According to transition-state theory on r²SCAN+rVV10, the reaction Si-C + NH3 → Si-NH2 + H-C of one molecule with one Si-C bond in Si46N32C26H28 model of a-SiCN:H at 21 at% H (attack at the Si of one SiN2C2 unit, 1.9 Å bond taken as typical, leaving C attached to 2 H and 2 Si at 107°, 110° and 112° to this bond) (remark: not checked against measurements; the glass is a bond-switching model; other bonds change too; this glass's gap and easiest reactions may be those of defects; may be several orders of magnitude too high; the highest of 2 saddles; a higher saddle may lie on the way; no tunnelling or back reaction) has a log10 of the reaction rate per bond in s⁻¹ at 25 °C, in equilibrium with the gas at 1 bar of -39.6.
At the LAK on r²SCAN geometries level, an O atom (bonded to 2 Ga and 1 Zn; 2.42 Å from the defect) at an O vacancy holding one H (charge -1; as H on metal; the missing O was bonded to 2 Ga and 1 Zn; nearest metals Ga at 1.3 Å, Ga at 2.0 Å, Zn at 2.1 Å, Ga at 3.1 Å and Ga at 3.3 Å) in amorphous oxide of Ga and Zn in the atomic ratio 2:1 (remark: such values missed their lab check; a learned potential made the glass; metals trap two of the electrons, and in HSE06 such forms are almost never as stable as charge +1) shows a ¹⁷O C_Q of 4.05 MHz.
According to r²SCAN with a full core hole, an O atom (neighbours Ga at 1.85 Å (which has 5 O), In at 2.02 Å (6 O), In at 2.22 Å (6 O)) in amorphous oxide of In and Ga in the atomic ratio 1:1 (undefected host, quenched structure no. 2, broadening width 1 eV, energies corrected to reproduce the experimental peak in ZnO) (remark: such values missed their lab check; a learned potential made the glass) has an O K-edge NEXAFS peak position (5th of 5) of 546.4 eV.
According to HSE06 on r²SCAN geometries, an O atom (bonded to 1 In and 2 Ga at 1.88 to 2.11 Å) in amorphous In-Ga-Zn oxide (In:Ga:Zn = 4:2:3) (defect-free, quenched sample 5) (remark: such values missed their lab check; a learned potential made the glass) has a ¹⁷O C_Q of 4.82 MHz.
According to ωB97M-V//r²SCAN+rVV10, phenol adsorbed on a-Al2O3 slab with 7.2 surface OH per nm² (slab cell with a surface area of 1.11 nm²) (remark: not checked against measurements; includes a surface proton's move; one patch of a glass that a learned potential made; the slab has a lower form) has a molecular adsorption energy (negative if bound) of -1.30 eV.
According to DFT (PBEsol), substitutional B on Si sites at the (131) twin boundary of C54-TiSi2 (1 solute atom per 0.73 nm², axes chosen with a < b < c) (remark: not checked against measurements) has a segregation energy at the most stable site, relative to a substitutional site in bulk TiSi2 (negative = favorable segregation) of -0.85 eV.
According to r²SCAN on r²SCAN+rVV10 geometries, a surface Rh atom (bonded to 9 Rh, and to O of the adsorbate; 0.1 Å above the adsorbate-free surface's top heavy atom; one of 2 alike) beside intact adsorbed RuO4 on bare Rh(111) (coverage 1.01 per nm²) (remark: partly dissociated, with a bond stretched by over 18%; at best metastable, as a reacted form is lower) has a Q_Bader of Rh (ground state) of 0.20 e and a q_Bader(Rh) with the core hole (hole charge included) of 0.05 e.
At the ωB97M-V//ωB97X-D3(BJ) level, the gas-phase dissociative electron attachment e⁻ + BiOCl → BiO + Cl⁻ (remark: not checked against measurements) shows a 0 K thermochemical limit for the reaction of -0.72 eV.
At the r²SCAN (VASP) level, interstitial He at the coherent twin boundary on (111) in Si (Fd-3m) (charge 0) (remark: not checked against measurements) shows a segregation energy for the most stable site in the planar fault, with negative values meaning binding of -0.347 eV.
At the rev-vdW-DF2//r²SCAN+rVV10 level, benzotriazole adsorbed on α-quartz SiO2(0001) with 9.7 geminal silanols per nm² (coverage 0.70 × 10¹⁴ cm⁻², molecular state) (remark: the same calculation in r2SCAN+rVV10 missed its lab check) shows an adsorption energy E_ads (negative = exothermic) of -0.74 eV.
At the r²SCAN-D4//ωB97X-D3(BJ) level, the gas-phase dissociative electron attachment e⁻ + SnHMe3 → SnMe3 + H⁻ (remark: not checked against measurements) shows a 0 K thermochemical limit for the reaction of 2.44 eV.
According to r²SCAN on r²SCAN+rVV10 geometries, a surface Hf atom (bonded to 6 O, and to N of the adsorbate; 1.7 Å below the adsorbate-free surface's top heavy atom; one of 2 alike) beside the adsorbed product of the step O-Hf(NEtMe)3* → O-Hf(NEtMe)(NMeCHMe)* + HNEtMe (earlier: Hf(NEtMe)4 binds at O-H and loses NEtMe as HNEtMe) on hydroxylated monoclinic HfO2 (-111) facet with 2.3 terminal OH and 2.3 μ-OH groups per nm² (θ = 0.76 nm⁻²) (remark: the product may have lower forms; less sure, as electrons probably drifted into a level that the hole pulls down) has a q_Bader(Hf) with the core hole (hole charge included) of 2.72 e.
According to r²SCAN+rVV10, w-GaN ((0001) film, equibiaxial strain -1% (tensile positive)) has a volume per cation of 22.27 Å3, a lattice constant ratio (c/a) of 1.653, an average internal structural parameter u of 0.3741 and an average in-plane stress (positive = tensile, negative = compressive) of -4.8 GPa.
At the scalar-relativistic r²SCAN level, the isolated neutral Ti–Ga diatomic system (lowest-energy state found, with respect to the isolated atoms) (remark: not checked against measurements; r2SCAN's free Ti atom has a configuration that isn't the lowest in CCSD(T)) shows a pair potential V(r) at r = 1.5 Å of 10.94 eV, a pair potential V(r) at r = 1.6 Å of 6.997 eV, a pair potential V(r) at r = 1.8 Å of 2.288 eV, a pair potential V(r) at r = 2 Å of -0.204 eV and a pair potential V(r) at r = 2.2 Å of -1.301 eV.
According to r²SCAN+rVV10, an O atom (bonded to C, and to 2 Mo of the surface; one of 2 alike) of intact adsorbed tricarbonyl(1,3-cyclohexadiene)ruthenium on Mo(110) (clean surface) (θ = 0.89 nm⁻²) has an O–C bond length of 1.34 Å, a shortest O–Mo bond length to the surface of 2.16 Å, a longest adsorbate–surface O–Mo bond of 2.27 Å and a height above the topmost non-hydrogen atom of the adsorbate-free surface of 1.8 Å.
At the HSE06 hybrid DFT level, Si-site B in beta-N4Si3 (remark: not checked against measurements) shows a highest stable charge q of 0.00 e and a lower limit of the stable charge states of -1 e.
According to r²SCAN+rVV10, perovskite-structured BaTiO3 ((110) film clamped to the lattice of SrRuO3, space group Amm2) (remark: not checked against measurements) has a ΔE_strain relative to the unstrained structure of 67.9 meV per formula unit, a mean biaxial stress (negative if compressive) of -8.1 GPa and a biaxial epitaxial strain η (negative = compressive, positive = tensile) of -2.40 %.
According to r2SCAN meta-GGA, an O atom (neighbours Ga at 1.89 Å (which has 6 O), In at 2.11 Å (5 O), In at 2.26 Å (4 O); 2.88 Å from the defect) at an O vacancy (charge 0; the missing O was bonded to 2 In and 1 Ga; nearest metals Ga at 1.7 Å, In at 1.9 Å, In at 2.7 Å, In at 3.5 Å and In at 3.6 Å) in amorphous InGaZnO4 (remark: such values missed their lab check; a learned potential made the glass) has a ¹⁷O C_Q of 4.01 MHz and a quadrupolar asymmetry of 0.31.
At the PW6B95-D3(BJ)//ωB97X-D3(BJ) level, the product complex of the gas-phase ligand exchange Rh(C2H4)2(acac) + Al(CH3)3 → Rh(C2H4)2(CH3) + Al(acac)(CH3)2 (singlet; acac: acetylacetonate) (remark: not checked against measurements) shows a ΔH(298 K) relative to separated reactants of -145.4 kJ mol⁻¹.
According to HSE06+rVV10 on r²SCAN+rVV10 geometries, single W atom on freestanding monolayer 1H-MoSe2 with an O_Se substitutional defect in the upper face (remark: not checked against measurements; the top is a crossing of two electronic states; a lower state that displaces an atom of the sheet isn't counted) has a penetration barrier through the sheet from the most stable site of 2.92 eV.
According to r²SCAN+rVV10, anatase TiO2 co-doped with 2 Sb on Ti and 2 N on O sites per 8 formula units (lowest-energy atomic arrangement found, Pmm2 after optimization at zero stress) (remark: not checked against measurements) has an average bond length d_av of Ti of 1.957 Å, a shortest bond distance involving titanium of 1.920 Å, an effective coordination number of Ti of 5.9, a greatest distance of any Ti atom from its ideal site of 0.14 Å, an average bond length d_av of Sb of 2.008 Å and a shortest bond distance involving antimony of 1.971 Å.
According to r²SCAN on r²SCAN+rVV10 geometries, intact adsorbed pyridine on clean NiAl(110) (θ = 1.08 nm⁻²) has a surface work function in the presence of the adsorbate of 3.09 eV.
At the PBE0-D3(BJ)//ωB97X-D3(BJ) level, the gas-phase dissociation GeCl2I2 → GeCl2I + I (remark: not checked against measurements) shows a bond cleavage energy at 0 K of 2.42 eV.
At the r²SCAN-D4//PBE0-D3(BJ) level, the gas-phase reaction MoF6 + SiH4 → MoHF5 + SiH3F (remark: not checked against measurements) shows a one-step barrier height in enthalpy at 298 K with respect to the free reactants of 87.4 kJ mol⁻¹.